DFT results

HfNbSn (I4/mmm), (100) surface, 8.0 Å film | r2SCAN | density of states within about 0.2 eV of the Fermi energy: 1.121 states/eV per atom
TaWN (P4/nmm), (100) surface, 9.2 Å film | r2SCAN+SOC | γ_surf: 3.62 J/m2
9R-BaRuO3 (R-3m), Sn substituting for Ru (site 2 of 2), 1 in 6 | r2SCAN+rVV10 (remark: doubtful: the average over energy may be far from the value at the Fermi level itself, and can even change the other way) | density of states within about 0.4 eV of the Fermi energy: 0.572 states/eV per atom
TiMoSn(110) surface (I4/mmm), film thickness 4.4 Å | HSE06 | electron work function: 4.12 eV